First-principles data

compound; system; method; Ga-N distance at the transition state (a bond that the reaction forms) [Å]; C-In distance at the transition state (a bond that the reaction forms) [Å]; Ga-C distance at the transition state (a bond that the reaction breaks) [Å]; lower bound on the transition state's imaginary frequency [cm-1]
clean InN(11-20); "reaction Ga(CH3)3(g) → Ga(CH3)2* + CH3* (dissociative adsorption; Ga(CH3)2 goes to the N atom and CH3 to the In atom) at two bonded surface atoms (bare In and bare N), 1.40 nm² cell"; r2SCAN+rVV10; 2.00; 2.51; 2.14; 53